First-principles data

DD-PBE0 on HSE06 geometries run on wurtzite GaN (P6_3mc), Na(Ga), charge 0, spin 1, about Cs symmetry, nucleus: Ga with 4 N at 1.87 to 1.98 Å, 3.96 Å from the atom with the most spin finished: e²qQ/h for ⁶⁹Ga = -18.2 MHz, local spin population from Voronoi analysis = -0.002 electrons